First-principles data

the study of doping limits (r2SCAN+rVV10, against HSE06's band edges) gives CdAl4P4Se (Cm) an E_pin(p-type) − E_VBM of 0.62 eV and an n-type doping limit below the conduction band minimum of 0.305 eV. r2SCAN+U gives Ca8La8Co7PdNb8O48 (P1) a maximum local magnetic moment of 2.61 μB, a net magnetization of 0.03 T and a ferromagnetic stabilization energy relative to the lowest competing magnetic order of -5 meV per magnetic atom.